At the r2SCAN+rVV10 level, the hexagonal WC (101̄0)/tetragonal Si₃Ge (210) [diamond structure (310)] interface (remark: this method failed a lab check: work of separation) shows an interface separation energy of 2.74 J/m2.